AgIn₄ in I4/mmm by WC => lowest zone-center optical phonon frequency (negative if imaginary) 15.93 cm^-1
InSn₃ in I4/mmm by DFT-PBEsol => lowest zone-center optical phonon frequency (negative if imaginary) 50.99 cm^-1
Na4BaAs2 in R-3m by DFT-PBEsol => lowest zone-center optical phonon frequency (negative if imaginary) 63.27 cm^-1
NiYZn₃ in P2₁/m by PET-OMat-S (machine-learned potential) => lowest zone-center optical phonon frequency (negative if imaginary) 58.46 cm^-1
AlFe₃Si₂ in P4/mmm by MACE-MPA-0 (machine-learned potential) => lowest zone-center optical phonon frequency (negative if imaginary) 158.4 cm^-1
FeCo3Pt in P21/m by PET-OMat-S (machine-learned potential) => lowest zone-center optical phonon frequency (negative if imaginary) 98.68 cm^-1
Hf₃Se₂ in I4/mmm by rVV10 => lowest zone-center optical phonon frequency (negative if imaginary) 70.12 cm^-1
Mo₈V₃ in C2/m by DFT-PBEsol => lowest zone-center optical phonon frequency (negative if imaginary) 92.66 cm^-1
GaMnNi₃ in C2/c by PET-OMat-S (machine-learned potential) => lowest zone-center optical phonon frequency (negative if imaginary) 99.79 cm^-1
As₆Sc₅Ti in C2/m by MACE-MPA-0 (machine-learned potential) => lowest zone-center optical phonon frequency (negative if imaginary) 107.3 cm^-1
Ga₃PdSc₂ in P6₃/mmc by DFT-PBEsol => lowest zone-center optical phonon frequency (negative if imaginary) 73.07 cm^-1
Al₂GaRu₃ in Cmmm by SevenNet-0 (machine-learned potential) => lowest zone-center optical phonon frequency (negative if imaginary) 68.77 cm^-1
Ir5CuAl4 in P4/mmm by DFT-PBEsol => lowest zone-center optical phonon frequency (negative if imaginary) 63.80 cm^-1
AuCuSi₂Y₂ in P6̄m2 by DFT-PBEsol => lowest zone-center optical phonon frequency (negative if imaginary) -58.11 cm^-1
Sr2AgGe2 in C2/m by MACE-MPA-0 (machine-learned potential) => lowest zone-center optical phonon frequency (negative if imaginary) 34.57 cm^-1
AgBaSi in P2₁3 by PET-MAD-S 1.6 (machine-learned potential) => lowest zone-center optical phonon frequency (negative if imaginary) 61.41 cm^-1
Al₂Ni₂Y in I4/mmm by PET-OMat-S (machine-learned potential) => lowest zone-center optical phonon frequency (negative if imaginary) 131.3 cm^-1
CoPd₂ in Immm by DFT-PBEsol => lowest zone-center optical phonon frequency (negative if imaginary) 136.2 cm^-1
Ag₂AlSe₄Sr in I222 by PET-OMAD-S (machine-learned potential) => lowest zone-center optical phonon frequency (negative if imaginary) 40.02 cm^-1
BiOS in I4/mmm by MACE-MPA-0 (machine-learned potential) => lowest zone-center optical phonon frequency (negative if imaginary) 59.71 cm^-1
Ti2Fe3Pt4 in C2/m by MACE-MPA-0 (machine-learned potential) => lowest zone-center optical phonon frequency (negative if imaginary) 71.34 cm^-1
BiS₃Sb₃Te₃ in Pm by rVV10 => lowest zone-center optical phonon frequency (negative if imaginary) -52.16 cm^-1
IrRhTi₂ in Cmcm by PET-MAD-S 1.6 (machine-learned potential) => lowest zone-center optical phonon frequency (negative if imaginary) 69.41 cm^-1
Ga₂Mn₂Si in P3̄m1 by DFT-PBEsol => lowest zone-center optical phonon frequency (negative if imaginary) 46.82 cm^-1